## K2CaI2Br2 (space group Cm)
r2SCAN+D4 results
⟨ε∞⟩: 2.960
long-wavelength refractive index n∞ averaged over polarisation directions: 1.720